| compound | space group | case | theory | remark | result |
|---|---|---|---|---|---|
| Zn0.636Cd0.364Se | P6_3mc, No. 186 | substitutionally disordered alloy | r2SCAN+rVV10 | - | mean nearest-neighbor Cd–Se bond distance 2.62 angstrom; mean nearest-neighbor Zn–Se bond distance 2.46 angstrom |
| B3 magnesium selenide | - | O-on-Se substitution | r2SCAN+rVV10 with HSE06 band edges | - | free-to-bound emission linewidth at 300 K (electron capture in charge state +1) 0.40 eV |
| SnP3 | R-3m | - | r²SCAN | - | DOS at the Fermi level (SOC included) 0.21 per eV per atom |
| MgTa2O6 | P42/mnm | Al on Mg's site | r2SCAN with HSE06 band edges | further charges may be stable | (+/0) defect level above the top of the valence band 3.82 eV; donor ionization energy (+/0) 0.58 eV |
| HfS2 (hafnium disulfide) | P6_3/mmc, No. 194 | Cl-on-S substitution, in the growth that favours it most | r2SCAN+rVV10 with HSE06 band edges | - | formation energy E_f of the defect with charge +1 for a Fermi level at the top of the valence band -1.29 eV; formation energy E_f of the defect with charge 0 for a Fermi level at the top of the valence band 0.56 eV |
| (001)-oriented Cu2MgSiSe4 surface | I-42m, No. 121 | terminated by half a layer of Cu, with 2 Se beneath | r²SCAN | - | outward shift δz of outer Cu atoms with respect to mid-slab -1.14 angstrom |
| C16H13ClO2S | P-1, No. 2 | missing H atom, site 2i at 0.31 0.93 0.08, in equilibrium with the phases into which the crystal would decompose | r2SCAN+rVV10 with HSE06 band edges | further charges may be stable | formation energy E_f of the defect with charge 0 for a Fermi level at the top of the valence band 1.27 eV |
| ordered Ga0.25Al0.75P | P-43m, No. 215 | missing Ga atom | r2SCAN with HSE06 band edges | further charges may be stable | unpaired electron count at charge +3 0.00; unpaired electron count at charge +1 0.00; unpaired electron count at charge -1 2; unpaired electron count at charge -2 1; unpaired electron count at charge -3 0.00 |
| ilmenite-type ZnTiO3 | R-3 | interstitial Ti | HSE | - | (4+/3+) defect level above the top of the valence band 2.74 eV; (4+/3+) defect level below the bottom of the conduction band 2.14 eV; (3+/2+) defect level above the top of the valence band 3.21 eV; (3+/2+) defect level below the bottom of the conduction band 1.67 eV |
| MgVO3 | Cmcm | (101) surface, ending in MgVO3 over MgVO3 | r2SCAN+U | - | E − E_VBM of occupied surface states 0.14 eV; bulk CBM minus lowest unoccupied surface-state energy 0.47 eV; average surface stress (fxx + fyy)/2 (positive in tension) 1.5 N/m |
| Ca2TiO4 | Pnma | Li on Ca's site, site 4a at 0 0 0 | r2SCAN with HSE06 band edges | further charges may be stable | free-to-bound emission linewidth at 300 K (electron capture in charge state 0) 0.64 eV |
| SrCa3Te4 | Cmmm | (010) surface, ending in Ca2Te2 over SrCaTe2, from the bulk band edges | HSE | - | ionization potential 5.05 eV |
| ZrSiSe | P4/nmm | dilute Ca solute | r²SCAN | it replaces Zr; with a chemical potential of -2.5 eV for the replaced atom | solution energy relative to the elemental solute -1.53 eV |
| β-ZnP2 | P21/c | O on P's site, site 4e at 0.08 0.74 0.89 | r2SCAN with HSE06 band edges | - | no-phonon line energy for hole trapping by the defect in charge state -1 1.00 eV; structural relaxation energy after a defect of charge -1 captures a hole 0.33 eV; ⟨ħω⟩ (h⁺ capture, initial q = -1) 23 meV; HR factor S, lower limit (h⁺ capture, charge state -1) 14.6; classical activation barrier to radiationless hole capture at a centre of charge -1 0.33 eV; peak photon energy emitted if hole capture by the -1 charge state is radiative 0.67 eV |
| stibiocolumbite (NbSbO4) | - | Ni-on-Nb substitution | r2SCAN with HSE06 band edges | further charges may be stable | zero-phonon line for electron capture in charge state -2 2.90 eV; relaxation energy E_rel (electron capture, initial charge -2) 0.51 eV; avg. phonon energy (e⁻ capture at q = -2) 66 meV; lower bound on the Huang–Rhys factor S for electron capture in charge state -2 7.7; classical barrier for nonradiative electron capture in the -2 charge state 2.81 eV; emission peak energy for radiative electron capture in charge state -2 2.39 eV |
| corundum alumina | - | diffusion of Al-site Ga via Al vacancies, q = -3 | r²SCAN | this method missed its lab check | migration energy barrier for 3D percolation 2.38 eV |
| CsErCdTe3 | Cmcm | Li on Cd's site, in the growth that favours it most | r2SCAN+rVV10 with HSE06 band edges | - | formation energy E_f of the defect with charge +1 for a Fermi level at the top of the valence band 1.17 eV; formation energy E_f of the defect with charge 0 for a Fermi level at the top of the valence band 0.69 eV; formation energy E_f of the defect with charge -1 for a Fermi level at the top of the valence band 0.73 eV |
| wadsleyite (Mg2SiO4) | Imma | Si vacancy | r2SCAN with HSE06 band edges | further charges may be stable | unpaired electron count at charge +2 0.00; unpaired electron count at charge +1 1; unpaired electron count at charge 0 0.00; unpaired electron count at charge -3 1; unpaired electron count at charge -4 0.00 |
| tetragonal tin monoxide | - | Ag_i diffusion, q = +1 | CCSD(T) embedded in RPA+ | this method missed its lab check | (0 0 1) in-plane migration barrier 0.46 eV |
| SrCuScS3 | Cmcm, No. 63 | antisite Sc on the Cu sublattice | r2SCAN with HSE06 band edges | further charges may be stable | unpaired electron count at charge +2 0.00; unpaired electron count at charge +1 1 |
| Na2Ca3B5O8(SO4)2(OH)2Cl | C2/c | F on O's site, site 8f at 0.15 0.14 0.27 | DD-RSH-CAM | - | (+/-) defect level above the top of the valence band 7.10 eV; (+/-) defect level below the bottom of the conduction band 2.95 eV |
| KAuSe | Cmcm | As on Se's site | HSE | - | acceptor ionization energy (0/-) 1.45 eV; (0/-) defect level below the bottom of the conduction band 1.29 eV |
| (010)-oriented Mn2FeAl surface | Pmmm, No. 47 | Mn-terminated, with Al beneath | r²SCAN | - | E_vac − EF 4.34 eV |
| ordered Sc0.125Ga0.875N | Cm, No. 8 | native N interstitial | r2SCAN with HSE06 band edges | - | zero-phonon line for electron capture in charge state +2 2.33 eV; relaxation energy E_rel (electron capture, initial charge +2) 0.68 eV; emission peak energy for radiative electron capture in charge state +2 1.65 eV; free-to-bound emission linewidth at 300 K (electron capture in charge state +2) 0.73 eV |
| tetradymite-type Bi2Te2Se | R-3m | Se vacancy | DD-RSH-CAM | further charges may be stable | (2+/+) defect level above the top of the valence band 0.58 eV; (2+/+) defect level below the bottom of the conduction band 0.00 eV; (+/0) defect level above the top of the valence band 0.58 eV; donor ionization energy (+/0) 0.00 eV |
| ordered ZnTe0.8S0.2 | Imm2, No. 44 | interstitial H | r2SCAN+rVV10 with HSE06 band edges | - | (+/-) defect level above the top of the valence band 0.95 eV; (+/-) defect level below the bottom of the conduction band 1.02 eV |
| ordered GaSb0.125As0.875 | F-43m, No. 216 | interstitial H | HSE | - | (+/-) defect level above the top of the valence band 0.77 eV; (+/-) defect level below the bottom of the conduction band 0.14 eV |
| Ca2SiS4 | Pnma | interstitial H, in the growth that favours it most | r2SCAN with HSE06 band edges | - | formation energy E_f of the defect with charge +1 for a Fermi level at the top of the valence band -0.34 eV; formation energy E_f of the defect with charge 0 for a Fermi level at the top of the valence band 2.76 eV; formation energy E_f of the defect with charge -1 for a Fermi level at the top of the valence band 4.29 eV |
| ZnO (zinc oxide) | - | La_i diffusion, q = +3 | HSE | In r2SCAN a form with the displaced host atom further from the guest, or the host further rearranged, lies up to 0.5 eV below the lowest compact form | migration energy (Em) for three-dimensional transport 1.27 eV |
| (201)-oriented GdTa3O9 surface | C2/m, No. 12 | Gd-terminated, with 2 O beneath | r²SCAN | - | outward shift δz of outer Gd atoms with respect to mid-slab -0.26 angstrom |
| ZrO2 (zirconia) | Pca2_1, No. 29 | interstitial H | r2SCAN with HSE06 band edges | - | (+/-) defect level above the top of the valence band 3.87 eV; (+/-) defect level below the bottom of the conduction band 1.62 eV |
| (10-14)-oriented KTlO2 surface | R-3m, No. 166 | O-terminated, with KTl beneath | r²SCAN | - | E − E_VBM of occupied surface states 0.18 eV; average surface stress (fxx + fyy)/2 (positive in tension) 1.9 N/m |